With LAK on r²SCAN geometries, we obtain for an O atom (bonded to 2 In and 1 Ga; 2.99 Å from the defect) at interstitial H (charge -1; as a hydroxyl; nearest metals Zn at 2.3 Å, In at 2.6 Å, Zn at 2.9 Å, In at 2.9 Å and Ga at 2.9 Å) in a-InGaZnO4 at a low density of 5.53 g/cm³ (remark: such values missed their lab check; a learned potential made the glass; metals trap two of the electrons, and in HSE06 such forms are almost never as stable as charge +1) a quadrupole coupling C_Q of ¹⁷O of 4.59 MHz.